First-principles data

33R-SiC [R3m], -1.5% uniaxial strain along [11-20] by DFT-PBEsol -> reciprocal of the direction-averaged inverse hole effective mass 0.699 m_e, E$_{strained}$ − E$_{unstrained}$ 3.503 meV atom⁻¹, axial stress under uniaxial loading (tensile positive) -7.237 GPa [measured: unstrained SiC (6H, P63mc): hole mass = 1 m_e]
Zn$_{2}$SeTe [#6], (001) in-plane biaxial strain of -2.25% by DFT-PBE -> reciprocal of the direction-averaged inverse hole effective mass 0.230 m_e
BeLa2Sb2Te [P-6m2] by rev-vdW-DF2 -> reciprocal of the direction-averaged inverse hole effective mass 0.439 m_e
Hf$_{2}$ZrTiO$_{8}$ [#8], 2 GPa by DFT-PBEsol -> reciprocal of the direction-averaged inverse hole effective mass 2.790 m_e
NaI [Fm-3m] by RPBE -> reciprocal of the direction-averaged inverse hole effective mass 0.946 m_e
Ge$_{2}$As$_{2}$Te$_{5}$ [#164] by DFT (LDA) (remark: doubtful: the gap is so narrow that the bands may be inverted) -> reciprocal of the direction-averaged inverse hole effective mass 0.052 m_e
Ga8Te3Se3S2 [Pm], +2.25% shear strain between [100] and [010] by PBE+D3(BJ) -> reciprocal of the direction-averaged inverse hole effective mass 0.219 m_e, E$_{strained}$ − E$_{unstrained}$ 1.279 meV atom⁻¹, shearing stress (τ) 0.709 GPa
CdZnGa$_{4}$O$_{8}$ [#216], +2.4% [110] uniaxial strain by SCAN (remark: doubtful) -> reciprocal of the direction-averaged inverse hole effective mass 1.043 m_e
β-Si$_{3}$N$_{4}$ by DFT-r2SCAN -> reciprocal of the direction-averaged inverse hole effective mass 0.997 m_e
cubic BaTiO$_{3}$, -2.4% [110] uniaxial strain by DFT-r2SCAN (remark: doubtful) -> reciprocal of the direction-averaged inverse hole effective mass 1.199 m_e
Al$_{4}$AsSb$_{2}$P [#6] by DFT-PBE -> reciprocal of the direction-averaged inverse hole effective mass 0.201 m_e, G$_{VRH}$ 34.22 GPa, E$_{Hill}$ 85.93 GPa, Poisson's ratio (Hill) 0.256, calculated Vickers hardness (empirical relation) 5.167 GPa
baddeleyite-type TiO2 [P21/c] by WC (remark: doubtful) -> reciprocal of the direction-averaged inverse hole effective mass 1.523 m_e [measured: TiO2 (anatase, I41/amd): hole mass = 0.8 m_e (298 K)]
Mg$_{4}$SnSiO$_{8}$ [#216], (001) in-plane biaxial strain of -1.5% by DFT-PBE (remark: doubtful) -> reciprocal of the direction-averaged inverse hole effective mass 3.078 m_e
ZnIn$_{2}$S$_{4}$ [#39] by DFT-r2SCAN (remark: doubtful) -> reciprocal of the direction-averaged inverse hole effective mass 0.636 m_e
Pb2HfZrO6 [P4mm], +2% biaxial strain in the (100) plane by DFT (LDA) (remark: doubtful) -> reciprocal of the direction-averaged inverse hole effective mass 0.590 m_e
Cs$_{2}$SiCl$_{2}$F$_{4}$ [#139], (110) in-plane biaxial strain of -1% by DFT-PBEsol -> reciprocal of the direction-averaged inverse hole effective mass 2.056 m_e, E$_{strained}$ − E$_{unstrained}$ 0.536 meV atom⁻¹, mean in-plane normal stress in the tension-positive convention -0.181 GPa
InGa$_{3}$Al$_{2}$N$_{6}$ [#156], under biaxial strain of +2% in the (11$\bar{2}$0) plane, other dimensions fixed by DFT-PBEsol -> reciprocal of the direction-averaged inverse hole effective mass 0.631 m_e, E$_{strained}$ − E$_{unstrained}$ 11.96 meV atom⁻¹, mean in-plane normal stress in the tension-positive convention 8.052 GPa
Hf$_{3}$Si$_{3}$N$_{8}$ [#146] by AM05 -> reciprocal of the direction-averaged inverse hole effective mass 1.474 m_e
Cu$_{2}$InGaO$_{4}$ [#187] by DFT-PBE (remark: doubtful) -> reciprocal of the direction-averaged inverse hole effective mass 3.126 m_e
MoWS2Se2 [P-6m2], +1.5% biaxial strain in the (0001) plane by PBE+D3(BJ) -> reciprocal of the direction-averaged inverse hole effective mass 0.700 m_e, E$_{strained}$ − E$_{unstrained}$ 6.314 meV atom⁻¹, mean in-plane normal stress in the tension-positive convention 3.694 GPa
GeSi$_{5}$N$_{8}$ [#6], under uniaxial strain of +2% in the [010] direction, other dimensions fixed by DFT-PBEsol -> reciprocal of the direction-averaged inverse hole effective mass 1.035 m_e, E$_{strained}$ − E$_{unstrained}$ 6.560 meV atom⁻¹, axial stress under uniaxial loading (tensile positive) 9.701 GPa
InSe, 2D sheet by PBE+D3(BJ)+SOC -> reciprocal of the direction-averaged inverse hole effective mass 4.081 m_e
Sc$_{3}$In$_{2}$N$_{5}$ [#12] by DFT-PBE (remark: doubtful) -> reciprocal of the direction-averaged inverse hole effective mass 0.499 m_e
Na$_{2}$GeO$_{3}$ [#36], (001) in-plane biaxial strain of -3% by WC -> reciprocal of the direction-averaged inverse hole effective mass 3.342 m_e